DFT results

[hybrid DFT (HSE06)] B20 NiSi in P213, In substituting for Ni, 1 in 16: density of states N(E) averaged over approximately EF ± 0.4 eV = 0.229 states/eV per atom
[r2SCAN+SOC] SrPuO4 in R-3m, point defect S_O (4-fold site), 1 of 16 replaced (remark: doubtful): density of states N(E) averaged over approximately EF ± 0.4 eV = 0.365 states/eV per atom